Computed values

At the LAK level, ScMg3 [P6_3/mmc] (remark: doubtful) shows a N(E) within ~0.2 eV of E_F of 0.635 states/eV per atom.
At the PBE level, V2W3 [C2/m] (+3.6% uniaxial strain along [001]) shows a N(E) within ~0.2 eV of E_F of 0.589 states/eV per atom.
According to WC, NbBSi2 [R3m] (+1.5% biaxial strain in the (0001) plane) has a N(E) within ~0.2 eV of E_F of 0.448 states/eV per atom and an average electron speed at the Fermi level of 5.069 10⁵ m/s.
At the LDA level, VTi2NbSi4 [Pmm2] (remark: doubtful: the k-mesh, or the interpolation on it, may be too coarse) shows a N(E) within ~0.2 eV of E_F of 0.616 states/eV per atom.
At the optB88-vdW level, Au4N3H3 [C2] (on the lattice of Au4N3F3) shows a N(E) within ~0.2 eV of E_F of 0.491 states/eV per atom.
According to r2SCAN+rVV10, Pb4Sb2O [I4/mmm] (remark: doubtful) has a N(E) within ~0.2 eV of E_F of 0.087 states/eV per atom.
According to PBEsol, an atomically thin sheet of CrCoS2Br2 (+0.8% biaxial strain in its plane) has a N(E) within ~0.2 eV of E_F of 0.232 states/eV per atom, a spin polarization near the Fermi level of 28.46 %, a maximum local spin moment of 2.760 μ_B, a total energy per atom referenced to zero strain of 1.114 meV per atom and an average in-plane stress σ_2D (+ tensile, − compressive) of 0.913 N/m.
According to LDA, ReSnSe4 [P-6m2] has a N(E) within ~0.2 eV of E_F of 0.585 states/eV per atom.
According to revPBE, PdAuSn8 [C222] (-3% uniaxial strain along [010]) has a N(E) within ~0.2 eV of E_F of 0.416 states/eV per atom.
At the PBE level, Lu3AlN [Pm-3m] shows a N(E) within ~0.2 eV of E_F of 0.371 states/eV per atom.
At the RPBE level, PbSi3C2Ge2 [Cm] (-0.5% biaxial strain in the (001) plane) shows a N(E) within ~0.2 eV of E_F of 0.230 states/eV per atom.
At the PBE level, CrAgSeTe [R3m] shows a N(E) within ~0.2 eV of E_F of 0.437 states/eV per atom, an average electron speed at the Fermi level of 3.664 10⁵ m/s, a spin polarization near the Fermi level of 97.59 % and a maximum local spin moment of 2.869 μ_B.
At the rev-vdW-DF2 level, PbGeCSe [R3m] (on the lattice of PbSnCSe) (remark: doubtful) shows a N(E) within ~0.2 eV of E_F of 0.143 states/eV per atom.
According to LDA, GaInSb2 [C222] has a N(E) within ~0.2 eV of E_F of 0.397 states/eV per atom and an average electron speed at the Fermi level of 10.52 10⁵ m/s.
According to PBE+SOC, CdSnSbBi [R3m] (+0.75% biaxial strain in the (0001) plane) has a N(E) within ~0.2 eV of E_F of 0.146 states/eV per atom.
According to PW91, tetragonal molybdenum monoboride has a N(E) within ~0.2 eV of E_F of 0.334 states/eV per atom.
At the r2SCAN level, Al2Rh [Fm-3m] (on the lattice of PtAl2) shows a N(E) within ~0.2 eV of E_F of 0.469 states/eV per atom and an average electron speed at the Fermi level of 8.292 10⁵ m/s.
According to PBEsol, NiFe3B4 [Imm2] (+1.2% biaxial strain in the (010) plane) has a N(E) within ~0.2 eV of E_F of 0.536 states/eV per atom, a spin polarization near the Fermi level of -54.49 %, a maximum local spin moment of 1.402 μ_B, a total energy per atom referenced to zero strain of 3.221 meV per atom and an average of the two in-plane principal stresses (tension taken as positive) of 5.504 GPa.
According to PBE, PbAgPt [Imma] (+0.75% shear strain between [010] and [100]) has a N(E) within ~0.2 eV of E_F of 0.657 states/eV per atom, a total energy per atom referenced to zero strain of 0.050 meV per atom and a shear stress of 0.105 GPa.
At the PBE+D2 level, NbGaSe4 [P2/m] shows a N(E) within ~0.2 eV of E_F of 0.345 states/eV per atom.
According to optB88-vdW, L21 Ni2MnGe (+3% uniaxial strain along [001]) has a N(E) within ~0.2 eV of E_F of 0.688 states/eV per atom, an average electron speed at the Fermi level of 3.859 10⁵ m/s, a spin polarization near the Fermi level of -26.01 % and a maximum local spin moment of 3.254 μ_B.
According to WC, ZnPbSSe [P4/mmm] has a N(E) within ~0.2 eV of E_F of 0.210 states/eV per atom and an average electron speed at the Fermi level of 7.362 10⁵ m/s.
According to WC, an atomically thin sheet of ReMo2S5Se (+2% uniaxial strain along a shortest lattice vector) has a N(E) within ~0.2 eV of E_F of 0.444 states/eV per atom.
At the PBE level, breithauptite (NiSb) [P63/mmc] shows a N(E) within ~0.2 eV of E_F of 0.539 states/eV per atom.
At the vdW-DF-cx level, lanthanum disilicide (LaSi2) [I4/mmm] shows a N(E) within ~0.2 eV of E_F of 0.473 states/eV per atom and an average electron speed at the Fermi level of 6.576 10⁵ m/s.
At the WC level, AlTi3B [Pm-3m] (-3.6% uniaxial strain along [110]) shows a N(E) within ~0.2 eV of E_F of 0.612 states/eV per atom.
At the optB88-vdW level, SnOS [P4/nmm] (on the lattice of MoOS) shows a N(E) within ~0.2 eV of E_F of 0.416 states/eV per atom.
At the r2SCAN level, Cu3Pt [C2/m] (-0.75% biaxial strain in the (100) plane) shows a N(E) within ~0.2 eV of E_F of 0.343 states/eV per atom, an average electron speed at the Fermi level of 7.086 10⁵ m/s, a total energy per atom referenced to zero strain of 1.723 meV per atom and an average of the two in-plane principal stresses (tension taken as positive) of -2.594 GPa.
According to WC, full-Heusler Ga2RhLi has a N(E) within ~0.2 eV of E_F of 0.395 states/eV per atom and an average electron speed at the Fermi level of 8.125 10⁵ m/s.
At the r2SCAN level, Sn2Au3Pd3 [Pmm2] shows a N(E) within ~0.2 eV of E_F of 0.365 states/eV per atom.
At the AM05 level, PtNiGeSi [P21/m] shows a N(E) within ~0.2 eV of E_F of 0.363 states/eV per atom.
According to PBE, Mo3W2Nb [Cmm2] (+3% biaxial strain in the (010) plane) has a N(E) within ~0.2 eV of E_F of 0.538 states/eV per atom, a total energy per atom referenced to zero strain of 35.32 meV per atom and an average of the two in-plane principal stresses (tension taken as positive) of 10.92 GPa.